With PBEsol on HSE06 geometries, we obtain for a complex of a nitrogen substitutional on oxygen and a fluorine substitutional on oxygen in theta-Al₂O₃ (charge -1, spin 1/2, on the O site with 3 Al at a mean 1.83 Å and the O site with 4 Al at a mean 1.93 Å, about C1 symmetry, nucleus: Al with 3 O at 1.77 to 1.80 Å and 1 F at 1.82 Å, with the most spin) (remark: this charge is never the stable one; the isotropic part lacks core polarization) a ²⁷Al isotropic hyperfine coupling constant of 428 MHz and a ²⁷Al anisotropic hyperfine constant b (A∥ = a + 2b) of 18.0 MHz.